Calculated properties

crystal  space group  theory  reflectance (450 nm) [%]  reflectance (550 nm) [%]  reflectance (633 nm) [%]  reflectance (650 nm) [%]
ScAg2Zn9 intermetallic  R-3m  r2SCAN meta-GGA  64  58  59  59
TmAg2In intermetallic  Fm-3m  r2SCAN meta-GGA  53  63  57  57
Hf2FeCo  Fm-3m  r2SCAN meta-GGA  49  51  46  45
V3Cr2Mn intermetallic  P4/mmm  r2SCAN meta-GGA  57  52  51  50
RaLiPo2  P4/nmm  r2SCAN+rVV10  20  11  28  37
AcHg2Al2 intermetallic  P4/nmm  r2SCAN meta-GGA  57  58  58  57
Sc4SeS3  Pm-3m  r2SCAN meta-GGA  17  63  74  76
V5Mo4Mn intermetallic  P4/mmm  r2SCAN meta-GGA  55  59  59  59
TiTa2W intermetallic  Fm-3m  r2SCAN meta-GGA  45  42  47  49
Pd2Ag2Al intermetallic  I4/mmm  r2SCAN meta-GGA  52  69  68  69
calcium nickel palladium arsenide (Ca2Ni4PdAs3)  P-4m2  r2SCAN meta-GGA  48  52  56  56
CrAgAl2 intermetallic  P4/mmm  r2SCAN meta-GGA  51  53  49  49
Nb5Ru6Au  Immm  r2SCAN meta-GGA  60  61  60  59
BaPd4Pt intermetallic  Cmmm  r2SCAN meta-GGA  56  56  60  60
Ba2Ag3GaAl4  P-4m2  r2SCAN meta-GGA  49  60  68  68
calcium copper phosphide (CaCu2P4)  Fddd  r2SCAN meta-GGA  44  42  38  38